Simulation summary

Within HSE06+D3(BJ), a neutral Cd vacancy in MgCd2ZnS2O2 in Amm2 (32-atom cell) is found to have a computed widest gap in the density of states around E_F of 1.996 eV, a computed HOMO-LUMO gap of 0.000 eV, a total magnetization of the cell of 2 Bohr magnetons and a largest atomic spin magnetic moment of 0.382 Bohr magnetons. Within hybrid DFT (HSE06), Sr3VMnO8 in No. 160 (remark: doubtful) is found to have a computed widest gap in the density of states around E_F of 3.428 eV. A V_N^0 center (next to 2 Al and 2 Ga) in ScGa3Al2N6 in No. 8 (36-atom cell) was studied in DFT (r2SCAN) (remark: doubtful: the moment doesn't fit the electron count, so bands are partly filled on this k-mesh), where its computed widest gap in the density of states around E_F equals 2.073 eV and its computed HOMO-LUMO gap equals 0.000 eV. Within DFT (LDA), In substituting for W (next to 6 Se) in WSeTe in P-6m2 (1 in 8) is found to have a computed widest gap in the density of states around E_F of 0.426 eV and a computed HOMO-LUMO gap of 0.000 eV.